{"formula": "Ni9Co2O12", "sg": "C2/m", "case": "(111) surface", "xc": "r2SCAN+U", "γ_surf [J/m2]": 1.8}
{"formula": "FeV2N3", "sg": "P-6m2", "xc": "r2SCAN", "crystal density [g/cm^3]": 6.53, "signed distance to the hull of all other phases (positive above) [meV per atom]": 57, "cohesive energy [eV atom⁻¹]": 5.62, "DOS at the Fermi level [per eV per atom]": 0.18}
{"formula": "MoZn4In8Sn3Sb15Te", "sg": "No. 6", "case": "(0 1 1) surface plane", "xc": "r2SCAN+rVV10", "γ_surf [J/m2]": 0.6}
{"formula": "HfO2", "sg": "No. 61", "xc": "HSE06", "calculated minimum direct energy gap [eV]": 5.66, "experiment": "HfO2 (phase not stated): smallest direct gap = 5.9 eV"}
{"formula": "Ca2PaN3", "sg": "No. 15", "case": "(1 3 -3) surface plane", "xc": "r2SCAN", "ionization potential (IP) [eV]": 3.3}
{"formula": "LuHf2TaC4", "sg": "No. 166", "xc": "r2SCAN", "enthalpy of formation [eV atom⁻¹]": -0.9}
{"formula": "AcMgNi4", "sg": "No. 216", "xc": "r2SCAN", "atomic volume [Å^3/atom]": 16}
{"formula": "CsAg7Bi8F32", "sg": "No. 8", "case": "(1 0 1) surface plane", "xc": "r2SCAN", "γ_surf [J/m2]": 0.3}
{"formula": "Rb2PtI6", "sg": "Fm-3m", "case": "(111) surface, against: TiO2", "xc": "HSE06, as a correction to r2SCAN+rVV10", "remark": "about 0.6 eV more on a face of like energy", "HSE06 ionization potential [eV]": 5.93, "E_vac − EC (HSE06) [eV]": 4.96}
{"formula": "TcSi2", "sg": "No. 139", "xc": "r2SCAN", "K0 [GPa]": 224}
{"formula": "CuPdTe2", "sg": "R3m", "xc": "optB86b-vdW", "crystal density [g/cm^3]": 7.48, "signed distance to the hull of all other phases (positive above) [meV per atom]": 112, "DOS at the Fermi level [per eV per atom]": 0.46}
{"formula": "Li2NbNi9Zn4Sb2", "sg": "No. 139", "xc": "r2SCAN", "crystal density [g/cm^3]": 7.92, "signed distance to the hull of all other phases (positive above) [meV per atom]": 54, "cohesive energy [eV atom⁻¹]": 3.75, "DOS at the Fermi level [per eV per atom]": 0.46}
{"formula": "CuInZr2S6", "sg": "P21/m", "case": "(001) surface", "xc": "r2SCAN+rVV10", "ionization potential (IP) [eV]": 6.0}
{"formula": "Mo2SeS3", "sg": "No. 156", "xc": "r2SCAN+rVV10", "magnetization M [Bohr magnetons per atom]": 0.0}
{"formula": "Co2V2O7", "sg": "No. 2", "xc": "r2SCAN", "crystal density [g/cm^3]": 4.25, "signed distance to the hull of all other phases (positive above) [meV per atom]": 25, "cohesive energy [eV atom⁻¹]": 5.57}
{"formula": "orthorhombic perovskite NdCuO3", "xc": "r2SCAN", "enthalpy of formation [eV atom⁻¹]": -2.2}
{"formula": "Ir6ZnGa2Al3", "sg": "Immm", "xc": "r2SCAN", "atomic volume [Å^3/atom]": 14}
{"formula": "Rb2GeCl4", "sg": "Pnma", "xc": "r2SCAN+rVV10", "magnetization M [Bohr magnetons per atom]": 0.0}
{"formula": "As4S6", "sg": "No. 227", "case": "point defect As_{S}", "xc": "the study of a defect (r2SCAN+rVV10, against HSE06's band edges)", "E_form (mid-gap Fermi level, growth conditions favoring the defect) [eV]": 1.47}
{"formula": "NASICON Na4Hf2Si3O12", "xc": "r2SCAN", "atomic volume [Å^3/atom]": 13}
{"formula": "Ge2Nb9S6", "sg": "No. 189", "xc": "PBEsol", "atomic volume [Å^3/atom]": 18}
{"formula": "CsHf3TiN5", "sg": "P21/m", "xc": "r2SCAN", "calculated E_gap [eV]": 0.0}
{"formula": "Hf11TiN16", "sg": "P-4", "xc": "r2SCANh", "magnetization M [Bohr magnetons per atom]": 0.0}
{"formula": "CaO2", "sg": "I4/mcm", "xc": "r2SCAN+rVV10", "calculated E_gap [eV]": 3.3}